{"compound": "Zn2SSe", "space_group": "Pm", "system": "Sb_S center (site 1 of 3), 1/6 substitution", "method": "mBJ", "remark": "doubtful", "net spin moment of the cell [μB]": 0.333, "largest spin moment on one atom [μB]": 0.097}
{"compound": "Ge4C", "system": "film with its surfaces parallel to the (11-20) planes, around 7 Å thick, {110} surface in the parent cubic setting, substitutional Si on the outermost Ge sites", "method": "LDA", "work function [eV]": 4.8}
{"compound": "MnPt3O6", "space_group": "Cmmm", "system": "neutral O interstitial, 30-atom cell", "method": "HSE06", "remark": "not the ground state", "theoretical widest gap near the Fermi level [eV]": 1.044, "theoretical gap between filled and empty levels [eV]": 1.044, "net spin moment of the cell [μB]": 15, "largest spin moment on one atom [μB]": 4.563}
{"compound": "BaSn2Ge2", "space_group": "I4/mmm", "method": "PET-OMat-S (machine-learned potential)", "bulk modulus [GPa]": 47}
{"compound": "IrBi2(001)", "space_group": "C2/m", "system": "5.8 Å thick", "method": "vdW-DF-C09", "remark": "doubtful: it includes the strain energy of another functional's geometry", "surface energy [J/m²]": 0.8}
{"compound": "Zr3CuAl3Si2", "space_group": "P-62m", "method": "HSE06", "density of states within about 0.2 eV of the Fermi level [states/eV per atom]": 0.240}
{"compound": "RhSbS3", "space_group": "P21/m", "system": "2D slab, thickness of 2 layers", "method": "r²SCAN+D3(BJ)+SOC", "theoretical band gap [eV]": 0.3}
{"compound": "AgCuZn2(11-20)", "space_group": "R-3m", "system": "5.5 Å thick", "method": "vdW-DF-C09", "work function [eV]": 4.2}
{"compound": "Rb2ZnGe", "space_group": "Cmcm", "system": "Li_i⁰ center, 32-atom simulation cell", "method": "PBEsol", "theoretical widest gap near the Fermi level [eV]": 0.236, "theoretical gap between filled and empty levels [eV]": 0.000}
{"compound": "SrMg6Ge2", "space_group": "P4/mmm", "system": "As_Ge center, 1/8 substitution", "method": "MS-B86bl", "density of states within about 0.4 eV of the Fermi level [states/eV per atom]": 0.332}
{"compound": "Ba2Al3", "space_group": "P-1", "system": "neutral Al vacancy (site 2 of 2), 30-atom cell, Ba-rich", "method": "r2SCAN", "formation energy [eV]": 0.3}
{"compound": "V6Mo2Mn(001)", "space_group": "C2/m", "system": "18.9 Å thick", "method": "HSE06", "work function [eV]": 3.5}
{"compound": "MnBiSe2I", "space_group": "C2/m", "method": "PBEsol", "remark": "not the ground state", "theoretical widest gap near the Fermi level [eV]": 0.345, "theoretical gap between filled and empty levels [eV]": 0.345}
{"compound": "Sr2TiAlO6", "space_group": "Fm-3m", "system": "V_Sr⁰ center, 40-site supercell, all Δμ = 0 relative to the elemental phases", "method": "r2SCAN", "formation energy [eV]": 10.0}
{"compound": "Y4Sb3S", "space_group": "Cmmm", "system": "Y_i⁰ center, 32-atom simulation cell", "method": "PBEsol", "density of states within about 0.4 eV of the Fermi level [states/eV per atom]": 0.393}
{"compound": "CdHfF6", "system": "film with its surfaces parallel to the (001) planes, thickness ~8 Å, H replacing the outermost F atoms", "method": "optPBE-vdW", "ionization energy [eV]": 7.2}